Simulation summary

Compound	Symmetry	Case	Method	Remark	Result
rocksalt lanthanum phosphide	-	-	PBEsol	-	calculated band gap 0.00 eV
C4H4N8O2	P21/c	+1.2% uniaxial strain along [001]	r²SCAN	-	calculated band gap 2.53 eV
trigonal W₃ReS₇Te	P3m1	-	LDA	doubtful: it includes the strain energy of another functional's geometry	ΔH_f -0.74 eV/atom
Ta2W3Mo2	R-3m	-	LDA	-	average volume per atom 15.8 A^3/atom